Calculated properties

## cotunnite HfO2 (Pnma)
LDA results
remark: doubtful: it includes the strain energy of another functional's geometry
formation energy: -4.00 eV/atom
experimental value: HfO2 (monoclinic, P21/c): formation enthalpy -1144.7 kJ/mol (298 K)

## Ta<sub>2</sub>Nb<sub>5</sub>N<sub>7</sub> (P-6m2, #187), P atom occupying a N lattice site (site 3 of 4), x_P = 4.76%
r2SCANh+SOC results
remark: doubtful
calculated gap between filled and empty levels: 0.094 eV

## Ni<sub>2</sub>Mo<sub>3</sub>O<sub>8</sub> (P6<sub>3</sub>mc, #186), Nb atom occupying a Mo lattice site, 1 out of 6
mTASK results
largest spin moment on one atom: 1.746 μB

## HfPtPdCu (I-4m2, #119)
PBEsol results
lowest optical phonon at the zone centre (negative if imaginary): 126.1 cm⁻¹

## Rh<sub>2</sub>CuGe (Fm-3m, #225)
HISS results
density of states within about 0.4 eV of the Fermi level: 0.247 states/eV per atom

## Mn<sub>3</sub>B<sub>2</sub>(101) (P4/mbm, #127), 7.7 Å slab
r2SCAN results
magnetic moment: 1.20 μB/atom

## CoAl<sub>2</sub>S<sub>4</sub> (I4<sub>1</sub>/amd, #141), Ge atom occupying an Al lattice site, 1 out of 8
r2SCAN+rVV10 results
remark: not the ground state
net spin moment of the cell: 11 μB
largest spin moment on one atom: 2.366 μB

## MgYAu<sub>2</sub>(110) (P4/mmm, #123), 4.8 Å slab
LDA results
remark: doubtful: it includes the strain energy of another functional's geometry
surface energy: 1.04 J/m2